Simulation summary

Calculations on ordered AlAs0.5Sb0.5 (space group P-4m2) (-2% [110] uniaxial strain) with DFT-HSE06 yield a calculated bandgap of 1.38 eV.
With DFT (LDA), we obtain for HfTa2C3 (space group Immm) (-0.5% biaxial strain in the (001) plane) a V/N of 11.0 A^3/atom.
Calculations on Hf3Cu4Ga2 (space group P-62m) with WC yield a calculated bandgap of 0.00 eV.
With rev-vdW-DF2, we obtain for LaCuAl3 (space group I4mm) a V/N of 19.6 A^3/atom.
Calculations on CrHf4NbN6 (space group P-3m1) with DFT-PBEsol yield a density of states within about 0.4 eV of the Fermi energy of 0.314 states/eV per atom, a spin polarisation near the Fermi level of -9.42 % and a maximum spin magnetic moment on a single atom of 1.815 μB.
Calculations on Ga7Sb6As (space group R3m) with PET-OMAD-S (machine-learned potential) yield a Hill-averaged shear modulus GH of 27.08 GPa, an E_VRH of 68.80 GPa, an elastic constant C11 of 91.18 GPa, an elastic constant C12 of 31.79 GPa, an elastic constant C13 of 26.23 GPa and an elastic constant C33 of 98.64 GPa.
Calculations on ZrTa8AlC6 (space group P-6m2) with DFT-PBE yield a density of states within about 0.4 eV of the Fermi energy of 0.379 states/eV per atom.
Calculations on SnSi3 (space group P3m1) with DFT (LDA) yield a lowest Γ-point phonon frequency excluding acoustic modes (imaginary reported as negative) of 66.10 1/cm.
Calculations on Sr2HfZrO6 (space group P4/mbm) with MACE-MPA-0 (machine-learned potential) yield a maximum phonon frequency at Γ (simulation cell) of 775.4 1/cm and an energy relative to the ordered I4/m structure of 0.308 meV atom⁻¹.
With GW (G0W0 from PBEsol), we obtain for Al4PAs2Sb (space group R3m) a calculated minimum direct energy gap of 1.596 eV.
With DFT-HSE06, we obtain for Mn6Hg2CN (space group P4/mmm) a net magnetization of 2.26 μB per atom.
With PW91, we obtain for In3NAsSb (space group P3m1) (+1.6% equibiaxial strain in (0001)) a density of states within about 0.4 eV of the Fermi energy of 0.146 states/eV per atom.
With DFT-PBEsol, we obtain for Al5P3As2 (space group I-4m2) an orientationally averaged effective hole mass (harmonic average) of 0.317 m₀, a Hill-averaged shear modulus GH of 43.23 GPa, an E_VRH of 110.1 GPa, an elastic constant C11 of 147.7 GPa and an elastic constant C12 of 34.22 GPa.
With DFT-PBE, we obtain for Sn2Ge3SiN8 (space group C2) (+1.2% equibiaxial strain in (001)) a V/N of 12.7 A^3/atom.
Calculations on Ru2WVO8 (space group Cmmm) (using the Hf2WVO8 cell parameters) with r2SCAN+rVV10 yield a density of states within about 0.4 eV of the Fermi energy of 0.440 states/eV per atom, a spin polarisation near the Fermi level of -62.42 % and a maximum spin magnetic moment on a single atom of 1.587 μB.
Calculations on TaW7N8 (space group Fmm2) with LAK yield a calculated bandgap of 0.00 eV.
With DFT (LDA), we obtain for ordered Mg0.5Zn0.5O (space group P3m1) a formation enthalpy of -2.17 eV per atom.
Calculations on Ni3Cu5 (space group Cm) (+1.5% equibiaxial strain in (001)) with DFT-PBEsol (remark: doubtful) yield a density of states within about 0.2 eV of the Fermi energy of 0.784 states/eV per atom.
With DFT-PBEsol, we obtain for NdNi2Ge2 (space group I4/mmm) a calculated bandgap of 0.00 eV.
Calculations on In4Ga2P3As3 (space group Cm) (-1.5% biaxial strain in the (001) plane) with DFT (LDA) yield an E_strained − E_unstrained of 4.986 meV atom⁻¹ and a half-trace of the in-plane stress tensor (compression negative) of -2.164 GPa.
Calculations on IrPt3Ge2Si2 (space group Pm) (+1% biaxial strain in the (001) plane) with rev-vdW-DF2 yield a V/N of 16.1 A^3/atom.
With DFT-r2SCAN, we obtain for SnSi3O8 (space group Immm) (remark: doubtful: it includes the strain energy of another functional's geometry) an energy relative to the ordered Cmmm structure of 10.64 meV atom⁻¹.
Calculations on TiSiC2 (space group P3m1) (+0.5% [0001] uniaxial strain) with DFT-PBEsol yield an avg. transverse strain εT of -0.142 %.
With HSE03, we obtain for ordered Cd0.5Hg0.5S (space group P3m1) (+2% [11-20] uniaxial strain) a calculated bandgap of 0.87 eV.